Sc2SiO5 (space group I41/amd); r2SCAN; computed E_gap: 3.23 eV